Calculated properties

a film of Al(111) on rock salt-type HfC(001) was studied in r²SCAN+rVV10, where its interfacial work of separation equals 2.12 J/m^2, its Wad (capped at 2γ_metal) equals 2.06 J/m^2, its contact angle θ equals 0 deg and its equilibrium interface separation deq equals 2.33 Å.